DFT results

Formula  Space group  System  Functional  Remark  Result
electron-induced heterolytic cleavage CF$_2$Cl → CF$_2$⁺ + Cl⁻ in the gas phase  -  -  ωB97M-V//ωB97X-D3(BJ)  not checked against measurements  thermodynamic threshold (T = 0 K) 9.82 eV
amorphous Si$_{44}$O$_{66}$ cell representing SiOₓ at x = 1.5  -  one H2 molecule, at one cell's lowest site, centred 3.05 Å from the nearest atom of the undisturbed glass, closest contact H to O 2.89 Å, at rest  r2SCAN+rVV10  the glass is a bond-switching model  total Bader charge of the molecule 0.00 e; separation of the bonded atoms in the molecule 0.747 Å; Δr$_{max}$ of the host atoms 0.03 Å; strain energy of the glass network 0.00 eV
Si(111) with every top Si atom bearing a single H  -  etch step F2(g) → F (on a further H) + F (on a further Si), with the surface's Si-H parted, which frees HF (the first reaction of F2 near the Si-H end group's bond of (*Si)3SiH), 1.15 nm² cell  r2SCAN+rVV10  -  change in zero-point energy from the separated reactants to the product 0.06 eV
formation of surface-bound Al(N(CH$_3$)$_2$)Cl and N(CH$_3$)$_2$ species from adsorbed Al(N(CH$_3$)$_2$)2Cl on the (110) face of NiAl terminated by aluminum and nickel  -  -  harmonic transition-state theory on rev-vdW-DF2  this method missed its lab check on barriers; close to its periodic image, so may depend on the cell's size  log10 of the forward rate constant in s⁻¹ at 200 °C 5.7; log10 of the forward rate constant in s⁻¹ at 300 °C 7.1; log10 of the forward rate constant in s⁻¹ at 400 °C 8.1; 300 °C reverse rate constant per site at unit coverages, log10(k/s⁻¹) 10.9; log10 of the reactive sticking coefficient at 300 °C 0.0
Co(0001) with its terrace covered by 7.1 Cl per nm²  -  etch step *CoCl + *Cl → CoCl2(g) (the Co is an adatom, and takes Cl from the terrace), 0.84 nm² cell  r2SCAN+rVV10  -  q$_{TS}$(Cl) of the reacting atom (Bader) -0.54 e
cubic germanium  Fd$\bar{3}$m, cubic  germanium recoil atom, bonded to 4 Ge, 144-atom cell at 0 K, kicked along [-1 -0.48 0.9], 16° from pointing at a bonded neighbour, on a line that passes 0.7 Å from the Ge atom 2.4 Å ahead, one trajectory after a recoil of 13.1 eV  r2SCAN molecular dynamics  -  PKA kinetic energy at t = 668.45 fs 0.16 eV
COH* dissociation into OH* and C* on Mo(110)  -  -  RPBE//rev-vdW-DF2  not checked against measurements  Δ$_r$E for separately adsorbed species -1.07 eV
solid Zn4(OCH2tBu)4(Et)4  -  molecular crystal, space group P42/n, 2 formula units per primitive cell  rev-vdW-DF2  this method missed its lab check on differences between like compounds; melting and decomposition are ignored; this method overstates metal-organics' vapor pressures, on average over tenfold; a very soft mode may overstate the entropy and pressure; this functional's sublimation energies depend on the pseudopotentials  log10 of the vapor pressure in Pa at 25 °C -7.7; log10 of the vapor pressure in Pa at 175 °C 0.6; log10 of the vapor pressure in Pa at 225 °C 2.2; log10 of the vapor pressure in Pa at 275 °C 3.6; subl. temp. (VP = 1 mmHg) 494 K
Ta(cyclo[CCHCHCHCH]) adsorbed on N-terminated ε-TaN(10-11)  -  -  rev-vdW-DF2  -  shortest Ta–N bond length between adsorbate and surface 2.03 Å; shortest Ta_ads–Ta_surf distance 2.79 Å; shortest C–Ta bond length between adsorbate and surface 2.24 Å; longest Ta-C bond length in the adsorbate 2.46 Å; max. C-C bond length (adsorbate) 1.48 Å
wurtzite GaN co-doped with Mg (12.5% of cation sites) and Si (12.5% of cation sites)  -  stress-free, one quasi-random Ga36Mg6Si6N48 cell  r2SCAN+rVV10  this method missed its lab check  high-frequency dielectric constant perpendicular to the c axis 5.12; high-frequency dielectric constant parallel to the c axis 5.30
gas-phase dissociative electron attachment e⁻ + SiF(OEt) → SiF⁻ + OEt  -  -  B2GP-PLYP-D3(BJ)//ωB97X-D3(BJ)  not checked against measurements; a structure keeps a stray imaginary mode  thermodynamic threshold (T = 0 K) 4.19 eV
pristine W(110)  -  reaction HfCl4 → HfCl3* + Cl* at a full inhibitor layer of isopropanol (bound by iPrOH → C3H7O* + ½ H2; 4.0 per nm²), 1.48 nm² cell, gas at 10 Pa  transition-state theory on optB88-vdW//r2SCAN+rVV10  not checked against measurements; from a constrained structure, not a true saddle; the inhibitors move aside, over an unknown barrier; the top may be a constrained point on the way into the layer; with estimated vibrations  E$_a$(from adsorbed state, 250 °C) in the Arrhenius rate law 1.04 eV; log10 of the forward rate constant from the adsorbed state (s⁻¹) at 250 °C 2.1; log10 k$_r$ (reverse reaction, k$_r$ in s⁻¹) at 250 °C 1.1; log10 of the forward rate per site in s⁻¹ at 250 °C, ignoring the reverse reaction -6.6
HF + SiH(GeH$_3$)$_2$(SiH$_3$) reaction yielding SiHF(GeH$_3$)$_2$ + SiH$_4$ in water  -  undissociated molecules at 1 mol/L in pure water, no explicit solvent  ωB97M-V/C-PCM//B3LYP-D4  checked against only a few measurements  free energy of reaction ΔG$_r$ (T = 25 °C) -96.4 kJ mol⁻¹
gaseous YMe2  -  name: dimethylyttrium  binary-encounter-Bethe (BEB) theory on Hartree-Fock orbitals with an ωB97M-V threshold  not checked against measurements; Hartree-Fock's electronic state may differ from DFT's  rate coefficient for ionization by electron impact (Maxwell–Boltzmann distribution, k_BT_e = 2 eV) 2.4e-15 m³/s; rate coefficient for ionization by electron impact (Maxwell–Boltzmann distribution, k_BT_e = 3 eV) 9.4e-15 m³/s; rate coefficient for ionization by electron impact (Maxwell–Boltzmann distribution, k_BT_e = 5 eV) 3.5e-14 m³/s; rate coefficient for ionization by electron impact (Maxwell–Boltzmann distribution, k_BT_e = 10 eV) 1.2e-13 m³/s
gaseous Pt(PF3)  -  name: (trifluorophosphine)platinum  ωB97M-V//ωB97X-D3(BJ)  not checked against measurements; unsure, as CCSD(T) disagrees  vertical IE 8.84 eV; adiabatic ionisation energy 8.50 eV
amorphous Si3N4 with 4.3 NH2 and 4.3 NH per nm²  -  RuO4 adsorbed on a full inhibitor layer of butylamine (bound by BuNH2 → C4H11N*; 1.7 per nm²), 1.16 nm² cell  r2SCAN+rVV10  one patch of a glass that a learned potential made; the adsorbed precursor is ionized, so this holds only at about one per cell; the slab has a lower form  nearest-neighbor distance from the molecule's O to surface H 2.15 Å; nearest-neighbor distance from the molecule's O to inhibitor H 1.89 Å; precursor Ru height relative to the top of the undisturbed layer (highest heavy atom) -0.6 Å; sum of the Bader net atomic charges over the adsorbed molecule -0.67 e